Computed values

Task: estimate the optB88-vdW//r2SCAN+rVV10 result for the reaction CoCp(CO)2 → C7H4CoO2* + H* (by C-H scission; CoCp(CO)2 = dicarbonyl(cyclopentadienyl)cobalt) at a full inhibitor layer of (dimethylamino)trimethylsilane (bound by SiMe3(NMe2) → SiC5H14N* + ½ H2; 1.9 per nm²) on bare Ru(0001) (1.57 nm² cell) (remark: not checked against measurements; the inhibitors move aside, over an unknown barrier; the top may be a constrained point on the way into the layer).
Answer: ΔE‡ relative to the separated reactants 0.46 eV and inhibitor-induced shift in transition-state energy (inhibited minus uninhibited surface, each at its best site) 2.88 eV

Task: estimate the LDA result for the polar Pca2₁ phase of Hf0.5Zr0.5O2 with 6.25 cat.% Al and compensating vacancies on 1.56% of O sites (lattice-matched to the polar phase's (111) plane under +1% biaxial strain, own minimum-energy orientation, cation disorder from a single Hf15Zr15Al2O63 SQS) (remark: not checked against measurements).
Answer: shortest cell edge in the pseudocubic setting 4.991 Å, intermediate pseudocubic lattice parameter 5.010 Å and max(a_pc, b_pc, c_pc) 5.205 Å

Q: What does PBEsol give for Cu/Cu(111), single adatom at an A-type step with alternating Cu and Ta edge atoms (remark: the added element's arrangement is assumed)?
A: The energy at the lower step edge relative to the terrace is -0.966 eV.

Task: estimate the ωB97X-D3(BJ) result for the oxidative addition reaction Ni(CO)3 + CH3CH2I → Ni(C2H5)I(CO)3 in the gas phase (remark: the path may end in a higher isomer of the product).
Answer: charge on the nickel centre in the product by Hirshfeld partitioning 0.00 e

Task: estimate the r²SCAN result for zinc blende Al0.67Sc0.33N with In on 16.7% of the cation sites (stress-free, one quasi-random Al24Sc16In8N48 cell) (remark: the same calculation in HSE06 missed its lab check).
Answer: calculated energy gap (counting any defect levels) 3.09 eV

Task: estimate the optB88-vdW//rev-vdW-DF2 result for MoH(CO)2* → MoH(CO)* + CO* on Mo(110) (remark: the same calculation in rev-vdW-DF2 missed its lab check).
Answer: E_a from the adsorbed reactant 0.45 eV

Q: What does r2SCAN-D4/SMD//B3LYP-D4 with no outer waters give for the aqueous conversion of [InF3(H2O)4] (pentagonal bipyramidal, singlet) to [InF3(H2O)2] (trigonal bipyramidal, singlet) (H₂O(l) used to balance the equation) (remark: not checked against measurements)?
A: The standard Gibbs energy change at 25 °C is 9.3 kJ mol⁻¹.

Q: What does PBE0-D3(BJ)//ωB97X-D3(BJ) give for the gas-phase dissociative ionization e⁻ + Rh(MeCp) → Rh⁺ + MeCp + 2 e⁻ (remark: not checked against measurements; an atom's spin-orbit lowering may be too small)?
A: The 0 K thermochemical threshold energy is 10.50 eV.

Task: estimate the transition-state theory with Eckart tunneling on ωB97M-V//ωB97X-D3(BJ) result for the gas-phase reaction SiCl(CH3)3 + Si(OH)(OSiH3)3 → Si(CH3)3(OSi(OSiH3)3) + HCl (second reactant: a molecular model of a lone silanol; surface modeled: silica) (remark: not checked against measurements).
Answer: log10 of the per-collision reaction probability at 100 °C in the high-pressure limit -21.1, log10 of the per-collision reaction probability at 200 °C in the high-pressure limit -18.2, log10 of the per-collision reaction probability at 300 °C in the high-pressure limit -16.3 and log10 of the per-collision reaction probability at 400 °C in the high-pressure limit -15.0

Task: estimate the harmonic transition-state theory on optB88-vdW//rev-vdW-DF2 result for the NH3* + F* -> NH2* + HF* step on the Si-terminated NiSi2(111) slab (remark: the same calculation in rev-vdW-DF2 missed its lab check on barriers; a lower minimum than the products' lies just after the saddle; no saddle was found on the path).
Answer: log10 of the reverse rate constant in s⁻¹ at 300 °C, per site at unit coverages 13.1

Task: estimate the PBEsol (partly with r2SCAN force constants) + T-matrix and Boltzmann transport result for an iron interstitial (Fe_{i}) in 4H-SiC (4H polytype, -2 charge state, defect concentration 1×10²⁰ cm⁻³, free-carrier scattering neglected, directionally averaged) (remark: the same calculation in r2SCAN missed its lab check on dopants that give free carriers; the defect's scattering is probably a little low; from a small supercell, whose images affect the defect strongly).
Answer: k_L (T = 200 K) 306 W/(m K), k_L (T = 400 K) 136 W/(m K) and k_L (T = 600 K) 93.3 W/(m K)

Task: estimate the r2SCAN ΔSCF on r2SCAN+rVV10 geometries result for a surface Ti atom (bonded to H and 8 Si; level with the adsorbate-free surface's top heavy atom) beside intact adsorbed SiHMe3 on bare C54-TiSi2(001) (coverage 0.64 per nm²) (remark: its lab check passed, but had no case like this; the thin slab distorts; the surface is metastable, as it has a lower form; at best metastable, as a reacted form is lower).
Answer: Ti 2p3/2 binding energy shift relative to the substrate peak 0.43 eV, Ti 2p3/2 initial-state shift vs. the substrate line 0.76 eV and core-hole screening contribution to the Ti 2p3/2 BE shift relative to the substrate signal -0.33 eV

Task: estimate the LAK on r2SCAN geometries result for a Ga atom (bonded to 4 O; 3.74 Å from the defect) (the lower in coupling of 2 such) at an O vacancy (charge 0; the missing O was bonded to 3 Ga; nearest metals Ga at 1.4 Å, Ga at 1.7 Å, Ga at 2.1 Å, Ga at 3.5 Å and Ga at 3.5 Å) in a-In–Ga–Zn–O with cation ratio In:Ga:Zn = 1:3:2 (remark: such values missed their lab check; a learned potential made the glass; the sign means little, as η is near 1).
Answer: ⁷¹Ga quadrupolar coupling constant C_Q -21.4 MHz

Task: estimate the ωB97M-V/SMD//B3LYP-D4 result for the first transition state in the aqueous cleavage of the Si-As bond of SiH2(OH)-AsH2 (a cluster model of arsenic-doped silicon) by HF2⁻ (3 further explicit waters, etchant at 1 mol/L, associative path; at this point: Si-F forms).
Answer: Si-As Wiberg bond order (bond to the leaving group) 0.93, q_IAO(central Si) 0.99 e, intrinsic atomic orbital (IAO) charge of the departing arsenic -0.13 e and Wiberg index for the partially formed Si-F bond 0.20

Q: What does HISS give for V_O with added N near the a-HfO2/a-InGa3Zn2O8 interface (2.5 Å from interface 1 on the amorphous InGa3Zn2O8 side) (remark: one site in one model; includes a wider rearrangement of the stack; its depth differs with its charge; the same calculation in HSE06 missed its lab check)?
A: The ε(+4/0) − E_VBM, a-InGa3Zn2O8 is 2.80 eV.

Q: What does optB88-vdW//rev-vdW-DF2 give for H overlayer of adatoms on Al-terminated NiAl(100) (slab area 1.0 × 10⁻¹⁴ cm² per cell) (remark: not checked against measurements)?
A: The mean formation energy per adsorbate at 1.0 per nm², against H2(g) is -0.56 eV, the mean formation energy per adsorbate at 4.0 per nm², against H2(g) is -0.50 eV, the mean formation energy per adsorbate at 6.0 per nm², against H2(g) is -0.46 eV, the mean formation energy per adsorbate at 8.0 per nm², against H2(g) is -0.41 eV, the mean formation energy per adsorbate at 10.0 per nm², against H2(g) is -0.37 eV and the mean formation energy per adsorbate at 12.1 per nm², against H2(g) is -0.31 eV.

Task: estimate the r2SCAN+rVV10 result for a surface O atom (bonded to 5 Al; 2.2 Å below the adsorbate-free surface's top heavy atom; one of 2 alike) beside reacted AlEt3 (split into C2H5Al (on O) and 2 × C2H5 (on Al)) on bare (0001) surface of α-Al2O3 (surface concentration Γ = 0.73 nm⁻²) (remark: other products may be lower).
Answer: d_min(O–Al) 1.87 Å and largest bond length d(O–Al) 2.11 Å

Task: estimate the r2SCAN+rVV10//rev-vdW-DF2 result for SiHCl3_ad → SiHCl2_ad + Cl_ad on δ-Ni2Si (100) (Ni-terminated, axes b < a < c) (remark: the same calculation in rev-vdW-DF2 missed its lab check; it probably has a faster way to split).
Answer: E_a from the adsorbed reactant 0.28 eV and transition-state energy referenced to the vapor-phase reactant -1.53 eV

Q: What does LAK on r2SCAN geometries give for an O atom (bonded to 2 Ga and 1 Zn; 3.11 Å from the defect) at interstitial H (charge -1; as H on metal; nearest metals Zn at 1.7 Å, In at 1.8 Å, In at 2.8 Å, Ga at 3.3 Å and Zn at 3.5 Å) in amorphous InGaZnO4 (cooled at 3 K/ps) (remark: such values missed their lab check; a learned potential made the glass; usually not the lowest form at this charge)?
A: The ¹⁷O C_Q is 4.37 MHz.

Q: What does r²SCAN give for an O atom (bonded to 3 Ga and 1 Zn; 2.92 Å from the defect) at an O vacancy (charge 0; the missing O was bonded to 2 Ga and 1 Zn; nearest metals Ga at 1.5 Å, Ga at 1.6 Å, Zn at 2.1 Å, Zn at 3.4 Å and Ga at 3.5 Å) in a-In–Ga–Zn–O with cation ratio In:Ga:Zn = 1:2:1 (remark: not checked against measurements; a learned potential made the glass; with the core hole its sign may differ)?
A: The O 1s BE shift (initial state only) vs. mean O BE of the defect-free film is 0.51 eV and the initial-state oxygen 1s core-electron binding energy minus that of the same atom without the defect is -0.06 eV.

Task: estimate the HISS result for gallium-site manganese paired with the gallium vacancy (MnGa–VGa) in Ga1 N1 (net spin moment: 3 μB for charge -2, 4 μB for charge -3) (remark: this method missed its lab check).
Answer: ε(−2/−3) − E_v 2.37 eV and E_c − ε(−2/−3) 1.68 eV

Q: What does rev-vdW-DF2 on r2SCAN+rVV10 geometries give for isolated K atom on substrate-free 1H-MoSe2 single layer with two side-by-side through-thickness Se divacancies (remark: the same calculation in r2SCAN+rVV10 missed its lab check)?
A: The E_ads at the most favorable site, referenced to the isolated atom, positive for binding is 2.60 eV, the energy at the penetration transition state, referenced to the free atom is -0.89 eV, the lowest-energy-site energy with respect to an adatom on the pristine monolayer is -1.33 eV and the energy relative to an adatom on the pristine sheet at the transition state for passing through is 0.38 eV.

Task: estimate the rev-vdW-DF2//r2SCAN+rVV10 result for initially bare monoclinic ZrO2(-111), after replacing 5.3 O per nm² by 2 Cl each (1.33 nm² cell) (remark: a rebuilt layer, which a real surface needn't reach).
Answer: modification-induced vacuum level shift, measured against the potential deep inside the slab 2.12 eV

Q: What does r2SCAN on r2SCAN+rVV10 geometries give for an N atom (in C4H12N2Si; bonded to 2 C and Si; N-C 1.38 to 1.46 Å, N-Si 1.74 Å) of the adsorbed product of the step O-SiH(NMe2)2* + H → O-SiH(NMe2)(NMeCH2)* + H2 (earlier: SiH(NMe2)3 binds at O-H and loses NMe2 as HNMe2) on α-cristobalite SiO2(101) with 4.9 single silanols per nm² (coverage 0.61 per nm²) (remark: the product may have lower forms)?
A: The N Bader charge (ground state) is -1.57 e, the Bader charge on core-ionised N, counting the hole's positive charge is -1.34 e, the ground-state spin moment localized on N is 0.15 μ_B, the spin moment on the nitrogen atom in the core-hole final state is 0.07 μ_B and the number of electrons gained by the adsorbate on core-hole formation from Bader analysis, which overestimates the charge transfer is 0.11.

Q: What does PBE0-D3(BJ)//ωB97X-D3(BJ) give for the gas-phase conversion of RuCl4 to Ru(SiH3)Cl3 via silylation by Si2H6 with release of SiH3Cl (remark: not checked against measurements; a ground state's spin is unsure; a species has a lower, rearranged form)?
A: The reaction enthalpy ΔH_r (298 K) is -128.2 kJ mol⁻¹.

Task: estimate the rev-vdW-DF2 result for adsorbed H2 on Si/Ti-terminated Ti5Si3(0001) (remark: this method missed its lab check; the program warned about an electronic state).
Answer: adsorption energy ΔE_ads (exothermic negative) -0.38 eV

Q: What does r²SCAN give for the N_O defect in a-In-Zn-O (In/Zn = 1/2) (O site, original bond lengths 1.88 Å (Zn), 2.03 Å (In), 2.05 Å (In)) (remark: a learned potential made the glass; not checked against measurements, and a related check on crystals missed; one site in one model)?
A: The energy change on filling the oxygen vacancy from ½N2 (charge 0 before and -1 after, Fermi level at the conduction band edge, negative if favourable) is 1.04 eV and the energy change on filling the oxygen vacancy from ½N2 (charge +2 before and -1 after, Fermi level at the conduction band edge, negative if favourable) is 0.39 eV.

Q: What does r²SCAN give for Na1 Sb1 Zn1 in #129 (structure optimized with r2SCAN) (remark: it has a gap, or nearly one, in some functional, so may be no metal)?
A: The a-axis ρ₀λ figure of merit in the constant-mean-free-path approximation is 106 ×10⁻¹⁶ Ω m², the ρ₀λ product along c (constant mean free path approximation) is 640 ×10⁻¹⁶ Ω m² and the product of bulk resistivity and electron mean free path ρ_0λ (constant λ, conductivity averaged over directions) is 147 ×10⁻¹⁶ Ω m².

Q: What does PBEsol give for As1 Pd1 Se1 in #198 (structure optimized with r2SCAN)?
A: The areal ballistic conductance for transport normal to the (001) plane is 0.438 ×10¹⁵ S/m², the areal ballistic conductance for transport normal to the (110) plane is 0.439 ×10¹⁵ S/m² and the areal ballistic conductance for transport normal to the (111) plane is 0.452 ×10¹⁵ S/m².

Task: estimate the r2SCAN-D4/SMD//B3LYP-D4 result for the reaction H2O2 + GeHF(SiH3)2 → H2O + GeF(OH)(SiH3)2 in aqueous solution (non-ionized species at 1 mol·L⁻¹ in pure water, solvent not modeled explicitly) (remark: checked against only a few measurements).
Answer: Gibbs free energy change for the reaction at 25 °C -370.1 kJ mol⁻¹

Q: What does transition-state theory on optB88-vdW//r2SCAN+rVV10 give for the reaction [C5H4N]* + MoCl5 → Cl* + [C5H4N]MoCl4* at a full inhibitor layer of pyridine (bound by pyridine → C5H4N* + ½ H2; 4.5 per nm²), less one molecule per cell, on bare TiN(100) (1.78 nm² cell, gas at 10 Pa) (remark: not checked against measurements; with estimated vibrations)?
A: The log10(forward TOF / s⁻¹) at 400 °C, without the back reaction is 4.0.

Q: What does PBE0-D3(BJ)/SMD//B3LYP-D4 with 12 explicit outer waters give for the aqueous equilibrium [Pt(H2O)4]²⁺ + C2H7NO ⇌ [Pt(C2H7NO)(H2O)2]²⁺ + 2 H2O (ligand, in any protonation state: ethanolamine) (remark: the same calculation in ωB97M-V/SMD missed its lab check; the method's mean absolute error on like measurements is 2.2 log units)?
A: The log10 of the association constant at 25 °C is 14.8.